Relaxed structures from a DFT study of the reaction MoO2Br2* → MoOBr2* + O* on Mo(321) precovered with 10.8 O per nm²

They can include metastable forms and reference structures, such as a clean host or a free molecule. Learned potentials proposed many of the starting structures, and made any amorphous part.

A slab (Mo66O12), relaxed in rev-vdW-DF2 with the first 30 atoms held:
78
Lattice="9.9571 0 0 -1.9914 11.1768 0 0 0 25" pbc="T T F"
Mo 0 0 6
Mo 7.966 1.863 6
Mo 5.974 3.726 6
Mo 3.983 5.588 6
Mo 1.991 7.451 6
Mo 0 9.314 6
Mo 2.987 0.532 6.841
Mo 0.996 2.395 6.841
Mo 8.961 4.258 6.841
Mo 6.97 6.121 6.841
Mo 4.978 7.983 6.841
Mo 2.987 9.846 6.841
Mo 5.974 1.065 7.683
Mo 3.983 2.927 7.683
Mo 1.991 4.79 7.683
Mo 0 6.653 7.683
Mo 7.966 8.516 7.683
Mo 5.974 10.379 7.683
Mo 8.961 1.597 8.525
Mo 6.97 3.46 8.525
Mo 4.978 5.322 8.525
Mo 2.987 7.185 8.525
Mo 0.996 9.048 8.525
Mo -0.996 10.911 8.525
Mo 3.983 0.266 9.366
Mo 1.991 2.129 9.366
Mo 0 3.992 9.366
Mo 7.966 5.854 9.366
Mo 5.974 7.717 9.366
Mo 3.983 9.58 9.366
Mo 6.952 0.806 10.208
Mo 4.971 2.679 10.207
Mo 3 4.531 10.222
Mo 1.025 6.373 10.183
Mo -0.968 8.247 10.201
Mo 6.964 10.112 10.195
Mo -0.005 1.316 11.037
Mo 4.015 6.92 11.04
Mo 7.962 3.172 11.051
Mo 5.959 5.052 11.065
Mo 2.044 8.787 11.079
Mo 0.013 10.646 11.054
Mo 4.965 0.062 11.898
Mo 2.955 1.881 11.911
Mo 0.978 3.736 11.918
Mo 8.954 5.574 11.902
Mo 6.969 7.465 11.896
Mo 4.986 9.345 11.97
Mo 7.959 0.503 12.744
Mo 0.085 7.893 12.653
Mo 8.009 9.79 12.711
Mo 5.936 2.441 12.791
Mo 4.003 4.269 12.788
Mo 2.059 6.148 12.751
Mo 3.067 8.555 13.507
Mo 0.916 1.135 13.573
Mo 8.835 2.92 13.577
Mo 7.002 4.917 13.553
Mo 5.058 6.777 13.573
Mo 0.974 10.42 13.594
O -0.617 9.06 14.168
O 7.155 1.629 14.278
Mo 1.769 3.608 14.296
O 7.249 10.941 14.258
Mo 5.717 0.038 14.465
Mo -0.165 5.545 14.471
Mo 7.911 7.472 14.47
Mo 3.684 1.769 14.568
Mo 5.958 9.504 14.775
O 2.387 9.771 14.945
O 2.23 0.505 15.011
O 0.315 2.427 14.998
O 8.336 4.266 14.972
O 6.415 6.215 14.971
O -0.554 6.772 15.74
O 4.924 1.367 15.826
O 7.121 8.597 15.879
O 4.822 10.3 15.925
